DFT results

compound	symmetry	system	functional	remark	result
Ta4Ag3Al4C2	R3m, no. 160	-	r2SCAN meta-GGA	-	calculated energy gap 0.00 eV
Cs2MgGe	Cmcm, no. 63	(100) slab	r2SCAN meta-GGA	-	surface energy σ 0.20 J/m2
Rb2LaThO3N	Pbcm, no. 57	-	HSE06 hybrid DFT	-	calculated minimum direct band gap 2.90 eV
Cd4(NO3)F7	Cm, no. 8	-	HSE06+D3	-	E_f -1.73 eV per atom
NdEuNi4	F-43m	-	r2SCAN meta-GGA	4f moments left out	net magnetic moment μ 1.11 μB/atom
Sc2TeS2	Immm, no. 71	-	HSEsol	-	net magnetic moment μ 0.00 μB/atom
IrO3	Im-3, no. 204	-	r2SCAN meta-GGA	-	calculated energy gap 0.00 eV
Zr11N12	P-3m1, no. 164	-	r2SCAN meta-GGA	-	E_f -1.86 eV per atom
Gd2Pd2O7	Fd-3m, no. 227	-	r2SCAN meta-GGA	-	shear modulus μ 95 GPa; elastic modulus 246 GPa
SrSc3InO2	P4/nmm	-	r2SCAN meta-GGA	-	calculated density 4.57 g/cc; formation energy with respect to competing phases 99 meV/atom; cohesive energy (E_coh) 5.10 eV per atom; electronic density of states at the Fermi level N(EF) 0.53 per eV per atom
Be2GeSiN4	I-4, no. 82	-	HSE06 hybrid DFT	-	calculated minimum direct band gap 4.83 eV
Ga2Se5	C2/m, no. 12	-	r2SCAN+rVV10	-	shear modulus μ 16 GPa; elastic modulus 39 GPa
K2SrO2	Pbcn, no. 60	-	r2SCAN+rVV10	-	bulk elastic modulus 36 GPa
La6AsS5	C2/m	-	r2SCAN meta-GGA	-	surface energy of the most stable facet and termination 0.66 J/m2; work function ϕ of the energetically favoured termination of the easiest-to-form crystal face 2.15 eV
Hf2NbWC4	R-3m, no. 166	-	r2SCAN meta-GGA	-	net magnetic moment μ 0.00 μB/atom
kesterite AgCuZnSnSe4	-	-	the study of doping limits (r2SCAN+rVV10, against HSE06's band edges)	-	n-type Fermi-level pinning position below the conduction band edge 0.14 eV; p-type Fermi-level pinning energy above the valence-band maximum 0.13 eV
GeSi4C5	P21, no. 4	-	r2SCAN+rVV10	-	net magnetic moment μ 0.00 μB/atom
Hf2SiN4	Fd-3m, no. 227	-	r2SCAN meta-GGA	-	E_f -1.43 eV per atom
CuGeAsTe	C2/m, no. 12	(001) slab	the study of adsorption in HSE06+D4 (starting from r2SCAN+rVV10's structures)	-	HSE06-D4 adsorption energy of COOH -0.96 eV; HSE06-D4 adsorption energy of HCOO -0.87 eV; COOH adsorption energy minus HCOO adsorption energy using HSE06 with Grimme's D4 dispersion correction -0.08 eV
MoSi7Se8S7Cl	P1, no. 1	-	r2SCAN+rVV10	-	E_f -0.58 eV per atom
Ca2Y7Pd6	R3, no. 146	-	r2SCAN meta-GGA	-	mean atomic volume 24.6 Å³/atom
NaCa6GdF16	Cm, no. 8	-	r2SCAN meta-GGA	-	mean atomic volume 12.4 Å³/atom
GdYAl2O6	Pmn21, no. 31	-	HSE06 hybrid DFT	-	calculated minimum direct band gap 6.99 eV
Sr8MgAl3Nb4O24	Pm-3m	-	r2SCAN meta-GGA	-	mean atomic volume 12.0 Å³/atom